Simulation summary

H-doped anatase TiO2 (I41/amd) with 3.12% of the O sites substituted (1.8×10²¹ cm⁻³), periodic neutral impurities, r2SCAN lattice of the undoped host, spin-orbit coupling neglected; LAK on r²SCAN geometries (remark: not checked against measurements); shift of the valence band edge on doping (aligned at the host's cores) -0.098 eV; spectral weight kept by the valence band edge 89 %; share of the valence band edge on H 0.1 %; shift of the conduction band edge on doping (aligned at the host's cores) 0.065 eV; spectral weight kept by the conduction band edge 98 %; share of the conduction band edge on H 0.0 %
β-Ga2O3 (C2/m) containing P_Ga defects at 6.3×10²⁰ cm⁻³ (1.67% of all Ga sites), charge-neutral periodic doping, site bonded to 4 oxygen atoms, cell fixed to the undoped r2SCAN lattice, dopant site symmetry m, no spin-orbit interaction; TASK on r²SCAN geometries (remark: not checked against measurements); shift of the valence band edge on doping (aligned at the host's cores) -0.021 eV; spectral weight kept by the valence band edge 93 %; share of the valence band edge on P 0.0 %; shift of the conduction band edge on doping (aligned at the host's cores) -0.098 eV; spectral weight kept by the conduction band edge 99 %; share of the conduction band edge on P 0.5 %
In-doped MgZnO2 (Pmc2₁) with 3.12% of the Zn sites replaced by In (6.6×10²⁰ cm⁻³), ordered alloy supercell, periodic charge-neutral doping, pristine r2SCAN lattice constants, SOC not included; LAK on r²SCAN geometries (remark: not checked against measurements); shift of the valence band edge on doping (aligned at the host's cores) -0.017 eV; spectral weight kept by the valence band edge 96 %; share of the valence band edge on In 0.0 %; shift of the conduction band edge on doping (aligned at the host's cores) -0.136 eV; spectral weight kept by the conduction band edge 96 %; share of the conduction band edge on In 8.3 %
cubic ZnS (F-43m) with Ga on 3.12% of the Zn sites (8.0×10²⁰ cm⁻³), periodic array of neutral dopants, at the undoped r2SCAN lattice, no spin-orbit coupling; DFT-r2SCAN (remark: not checked against measurements; its carriers are neither clearly free nor bound); shift of the valence band edge on doping (aligned at the host's cores) -0.015 eV; spectral weight kept by the valence band edge 99 %; share of the valence band edge on Ga 0.2 %; spin splitting of the valence band edge (minority minus majority) 0.013 eV
Mg-doped AlSb (F-43m, 6.25% of Al sites substituted, 1.1×10²¹ cm⁻³), non-SOC calculation, ordered array of charge-neutral dopants, undoped r2SCAN+rVV10 cell parameters; LAK on r²SCAN geometries (remark: not checked against measurements); shift of the valence band edge on doping (aligned at the host's cores) 0.111 eV; spectral weight kept by the valence band edge 95 %; share of the valence band edge on Mg 0.8 %; shift of the conduction band edge on doping (aligned at the host's cores) 0.089 eV; spectral weight kept by the conduction band edge 98 %; share of the conduction band edge on Mg 0.7 %
I-doped ZnTe (F-43m, 6.25% of Te sites substituted, 1.1×10²¹ cm⁻³), non-SOC calculation, ordered array of charge-neutral dopants, undoped r2SCAN+rVV10 cell parameters; HSE06 on r²SCAN geometries (remark: not checked against measurements); shift of the valence band edge on doping (aligned at the host's cores) -0.106 eV; spectral weight kept by the valence band edge 96 %; share of the valence band edge on I 2.1 %; shift of the conduction band edge on doping (aligned at the host's cores) -0.120 eV; spectral weight kept by the conduction band edge 99 %; share of the conduction band edge on I 2.9 %
Si-doped BP (F-43m, 6.25% of P sites substituted, 2.7×10²¹ cm⁻³), periodic neutral impurities, r2SCAN lattice of the undoped host, spin-orbit coupling neglected; TASK on r²SCAN geometries (remark: not checked against measurements); shift of the valence band edge on doping (aligned at the host's cores) 0.274 eV; spectral weight kept by the valence band edge 95 %; share of the valence band edge on Si 5.1 %; shift of the conduction band edge on doping (aligned at the host's cores) 0.137 eV; spectral weight kept by the conduction band edge 99 %; share of the conduction band edge on Si 2.1 %
α-Ga2O3 (R-3c) doped with Al on 3.12% of the Ga sites (1.3×10²¹ cm⁻³), periodic neutral impurities, r2SCAN lattice of the undoped host, spin-orbit coupling neglected; TASK on r²SCAN geometries (remark: not checked against measurements); shift of the valence band edge on doping (aligned at the host's cores) 0.008 eV; spectral weight kept by the valence band edge 99 %; share of the valence band edge on Al 0.1 %; shift of the conduction band edge on doping (aligned at the host's cores) 0.042 eV; spectral weight kept by the conduction band edge 100 %; share of the conduction band edge on Al 0.5 %